Calculated properties

Crystal; Space group; Method; Result
Er(OH)₂Br; P2₁/m; r2SCAN+rVV10 shifted to the HSE06 gap; "refractive index at 589 nm nearly normal to the bc plane 1.86; refractive index n along [010] at λ = 589 nm 1.93; RI at 589 nm (5° from the c axis) 1.96"
KHIF; Cm; r2SCAN shifted to the HSE06 gap+SOC; "RI at 589 nm (34° from the c axis) 1.70; refractive index n along [010] at λ = 589 nm 1.70; index of refraction at 589 nm along a principal axis tilted 37° from a 1.81"
Na₂In₂TeS₆; C2/m; r2SCAN shifted to the HSE06 gap; "refractive index n for 589 nm light polarised almost normal to the a–b plane 2.86; index of refraction at 589 nm along a principal axis tilted 5° from a 3.23; refractive index n along [010] at λ = 589 nm 3.33"
TlTa(PO4)2; P-3m1; r2SCAN shifted to the HSE06 gap; "refractive index perpendicular to the c axis at 589 nm 1.79; RI at 589 nm (along c) 1.80"
K₂VBr₄F₂; I4/mmm; r2SCAN+U+rVV10 shifted to the HSE06 gap; "refractive index perpendicular to the c axis at 589 nm 1.98; RI at 589 nm (along c) 1.78"
C₁₂H₁₃B₂N; P1̄; r2SCAN+rVV10 shifted to the HSE06 gap; "index of refraction along a at a wavelength of 589 nm 1.62; refractive index at 589 nm in a direction 13° from the b axis 2.07; refractive index n for 589 nm light polarised almost normal to the a–b plane 2.24"
(H₃O)Al(H₅O₂)F₅·2H₂O; Pc; r2SCAN+rVV10 shifted to the HSE06 gap; "refractive index n along [010] at λ = 589 nm 1.39; refractive index at 589 nm nearly normal to the bc plane 1.41; RI at 589 nm (8° from the c axis) 1.43"
CrSn₂V₃(PO₄)₆; P1; r2SCAN+U shifted to the HSE06 gap; "refractive index n for 589 nm light polarised almost normal to the a–b plane 1.84; index of refraction at 589 nm along a principal axis tilted 6° from a 1.92; refractive index at 589 nm in a direction 27° from the b axis 2.16"